1. the reaction Zn(C2H5)(hfac)* → Zn(C2H5)* + hfac* on Cu(111), hfac: hexafluoroacetylacetonate: harmonic transition-state theory on RPBE//rev-vdW-DF2 log10(k_rev/s⁻¹) at 300 °C, per site at unit coverages 11.9, log10 of the reaction probability per gas-surface collision at 300 °C -11.4
2. Al (aluminum) (Fm-3m, no. 225), substitutional Ag on the Al site at the (111) intrinsic stacking fault: r2SCAN (VASP) relaxation volume far from the fault 1.8 Å3
3. amorphous In-Ga-Zn oxide (In:Ga:Zn = 2:1:2), O atom (bonded to 1 In, 1 Ga and 2 Zn; 2.79 Å from the defect) at an O vacancy holding one H (charge +1; as H on metal; the missing O was bonded to 1 In, 1 Ga and 1 Zn; nearest metals Ga at 1.8 Å, Zn at 1.9 Å, In at 2.2 Å, In at 3.5 Å and Ga at 3.5 Å): DFT-r2SCAN (remark: such values missed their lab check; a learned potential made the glass) ¹⁷O QCC (C_Q) 3.34 MHz, η (EFG) 0.29
4. amorphous In-Ga-Zn oxide (In:Ga:Zn = 1:3:2), O atom (bonded to 1 In, 1 Ga and 1 Zn; 3.87 Å from the defect) at interstitial H (charge -1; as H on metal; nearest metals In at 1.8 Å, Zn at 2.0 Å, In at 2.8 Å, Ga at 2.9 Å and Zn at 3.2 Å): DFT-r2SCAN (remark: such values missed their lab check; a learned potential made the glass; usually not the lowest form at this charge) ¹⁷O QCC (C_Q) 3.65 MHz, η (EFG) 0.48
5. Ca-doped polar orthorhombic HfO2 (Pca2₁) with Ca on 6.25% of cation sites and charge-compensating vacancies on 3.12% of O sites, (111) film, equibiaxial strain 0%, one SQS realization, cell contents Hf30Ca2O62: DFT-PBEsol (remark: not checked against measurements) ε_r^S (static, mean) 22.0, κ along the surface normal of the film (static, fixed strain) 22.5, mean optical dielectric constant 5.00, long-axis (a) static dielectric constant, strain-clamped 19.9, ε_22(0), electronic plus ionic, at fixed strain 23.1, ε_33^S (static, polar axis c) 23.0
6. the reaction CH3* → CH2* + H* on Rh(111) precovered with 6.0 CH3 per nm², 1.01 nm² cell: r2SCAN+rVV10//rev-vdW-DF2 (remark: the same calculation in rev-vdW-DF2 missed its lab check on clean surfaces' barriers; the search may have missed a lower arrangement of the layer; the slab's lower magnetic state isn't used) E_a from the adsorbed reactant 0.50 eV, activation energy of the reverse reaction from the separately adsorbed products 0.59 eV, difference in gas-referenced transition-state energy between the covered and clean surfaces (covered − clean) 0.28 eV
7. amorphous HfO2 sandwiched between TiN(001) electrodes with 5.2 additional O atoms/nm², N atom (bonded to 1 Al at 1.86 Å and 3 Ti at 1.97 to 2.03 Å; bonded to the added Al; in the electrode's outer plane) at Al on Ti's site (0.9 Å outside the electrode's outer plane) in a stack: LAK ΔSCF on r2SCAN geometries (remark: atoms' shifts narrowly missed their lab check; one small model of the interface; the stack has a lower, rebuilt form; includes a wider rearrangement of the stack; atoms move off their sites) XPS binding-energy shift of N 1s from the same atom's defect-free value -0.46 eV
8. α-Al2O3 (R-3c), Re on Al's site: DFT-HSE06 (remark: spin-orbit coupling matters here, and is left out; less sure for a partly filled d or f shell; the host's gap may be too narrow) acceptor level (0/−) above E_v 6.05 eV, acceptor level (0/−) below E_c 2.06 eV, double acceptor level (−/2−) above E_v 7.12 eV, double acceptor level (−/2−) below E_c 0.99 eV
9. zinc blende GaN with Zn on 33.3% of the cation sites and Nb on 16.7% of the cation sites, stress-free, one quasi-random Ga24Zn16Nb8N48 cell: DFT (LDA) (remark: not checked against measurements) relative energy (wurtzite phase = 0) 27.8 meV per formula unit
10. ferroelectric lithium tantalate, Si at the Ta position: DFT-HSE06 (remark: not checked against measurements) highest stable defect charge state 3 e, lowest stable defect charge state -1 e
11. amorphous SiO2 of ordinary density, built by bond switching, one Ne atom, at one cell's lowest site, centred 3.04 Å from the nearest atom of the undisturbed glass, closest contact Ne to O 3.05 Å, at rest: r2SCAN+rVV10 (remark: the glass is a bond-switching model) net atomic charge on Ne (Bader) -0.01 e, largest atomic displacement u_max (glass atoms only) 0.02 Å, glass deformation energy E_def 0.00 eV
12. gaseous Al(dmae), name: (2-dimethylaminoethoxo)aluminium: CCSD(T)//ωB97X-D3(BJ) (remark: not checked against measurements) vertical IE 7.21 eV, IE_ad 6.80 eV
13. unsupported 4-cation-layer (101) slab cleaved from ferroelectric o-HfO2 (Pca21), polar axis [001], positive face: F⁻ added, negative face: O → F, 1 each per 36 Å²: HSE06 on r2SCAN+rVV10 geometries (remark: not checked against measurements; the k-mesh can miss a band edge) EA (bulk band edge, positive polar face) 1.98 eV, electron affinity from the bulk CBM at the negative polar surface 2.68 eV
14. the reaction SiN(CH3)2* + H* → HN(CH3)2* + Si* on Si/Ti-terminated C54-TiSi2(131) (axes a < b < c): harmonic transition-state theory on optB88-vdW//rev-vdW-DF2 (remark: the same calculation in rev-vdW-DF2 missed its lab check on barriers) log10 of the forward rate constant in s⁻¹ at 200 °C, per site at unit coverages 2.2, log10 of the forward rate constant in s⁻¹ at 300 °C, per site at unit coverages 4.3, log10 of the forward rate constant in s⁻¹ at 400 °C, per site at unit coverages 5.8, log10(k_rev/s⁻¹) at 300 °C, per site at unit coverages 3.1
15. Ge (germanium), B interstitial, charge state +1: DFT-PBEsol (remark: from a small supercell, whose images affect the defect strongly; the host's gap nearly or wholly closes in this functional; the force constants are rough) bond-stretching force constant k between B and its nearest Ge neighbor 5.7 eV/Å², B–Ge stretching force constant for the 2nd nearest Ge atom 3.6 eV/Å², radial force constant per pair for the 3rd to 5th shortest B–Ge distances 2.6 eV/Å²
16. gas-phase reaction GaH2(NH2) → GaH + NH3: ωB97M(2)//PBE0-D3(BJ) (remark: not checked against measurements) 298 K reaction enthalpy 116.8 kJ/mol
17. CoSi2 (cobalt disilicide) (Fm-3m, no. 225), In at the Si position: DFT-r2SCAN defect relaxation volume (192-site supercell) 11.0 Å3, distance from the point-defect atom to the closest cobalt atom 2.45 Å, Bader charge of the In defect atom 0.57 e
18. non-crystalline InGaZnO4, In atom (bonded to 5 O; 3.77 Å from the defect) at an O vacancy (charge 0; the missing O was bonded to 1 In, 1 Ga and 1 Zn; nearest metals Ga at 1.8 Å, In at 2.1 Å, Zn at 2.4 Å, Ga at 2.8 Å and Ga at 3.2 Å): DFT-r2SCAN (remark: not checked against measurements; a learned potential made the glass; it may ionize in a larger cell; with the core hole its sign may differ) initial-state contribution to the In 1s binding energy shift from the average over In atoms in the defect-free film 0.07 eV, defect-induced initial-state shift in the In 1s binding energy of the same atom -0.04 eV
19. transition state in the aqueous cleavage of the Zr-N bond of Zr(OH)3-NH2 (a cluster model of the oxidised surface of a nitride of Zr) by water, 3 further explicit waters, in pure water, hydrolysis; at this point: Zr-N breaks: B3LYP-D4/C-PCM Zr-N bond distance (bond to the leaving group) 3.066 Å, absolute value of the imaginary frequency 113 1/cm
20. 4H-silicon carbide, F–B complex (F_C–B_Si), 4H phase, charge state 0, on the C site coordinated by 4 Si at 1.89 Å and the Si site coordinated by 4 C at 1.89 to 1.90 Å: DFT-r2SCAN C Bader charge (mean of 2 atoms, 1.9 Å from defect centre) -2.61 e, QTAIM charge of a single C atom 2.3 Å away from the defect centre -2.60 e, QTAIM charge of a single Si atom 2.6 Å away from the defect centre 2.86 e, mean net Bader charge of 2 silicon atoms located 2.8 Å from the center of the defect (algebraically lower of 2 site types there) 2.07 e, net Bader charge of one silicon atom located 2.8 Å from the center of the defect, for the higher-valued of 2 kinds of site there 2.71 e, C Bader charge (mean of 2 atoms, 3.1 Å from defect centre) -2.75 e
21. atomic F surface species on the Al-terminated (110) face of Al3Ti: detailed balance with unit sticking on r2SCAN+rVV10//rev-vdW-DF2 (remark: the same calculation in rev-vdW-DF2 missed its lab check on binding energies) log10(k_des/s⁻¹) at 200 °C -40.9, log10(k_des/s⁻¹) at 300 °C -31.2, log10(k_des/s⁻¹) at 400 °C -24.4
22. initially bare Mo(110), after adsorbing 14.3 F per nm², 0.84 nm² cell: r2SCAN+rVV10 (remark: from a provisional projection) ⟨ICOHP⟩ of F–Mo bonds, added F bound to 3 Mo -2.06 eV, ICOBI bond index of the F–Mo bonds, averaged over added F with Mo coordination number 3 0.22
23. BuSH adsorbed on bare RuAl(110), adsorbed without dissociation, 1.00/nm²: r2SCAN+rVV10 (remark: at best metastable, as a reacted form is lower in r2SCAN+rVV10) length of the shortest adsorbate-to-surface S-Ru bond 2.29 Å, largest adsorption-induced change in S-C bond length 0.030 Å, largest adsorption-induced change in C-H bond length 0.024 Å, largest adsorption-induced change in S-H bond length 0.019 Å
24. gaseous HfF(OH)2, name: fluorodihydroxohafnium: PBE0-D3(BJ)//ωB97X-D3(BJ) (remark: not checked against measurements) vertical IE 7.24 eV, IE_ad 6.91 eV, vertical EA 0.50 eV, electron affinity (adiabatic) 0.63 eV, vertical detachment energy (VDE) of the anion 1.11 eV